{"compound": "Zn diffusion in fcc Ir (bulk)", "method": "r²SCAN", "remark": "this method missed its lab check", "energy of the substitutional Zn above the most stable state of Zn there [eV]": 0.00, "energy of the pair of substitutional Zn and a vacancy on Ir sites above the most stable state of Zn there [eV]": 1.63}